DFT results

tetragonal RbSn$_{2}$Br$_{5}$ [I4/mcm, no. 140]; r2SCAN+rVV10 shifted to the HSE06 gap; RI at 589 nm (polarization ⊥ c): 2.38; refractive index n$_{c}$ at 589 nm: 2.26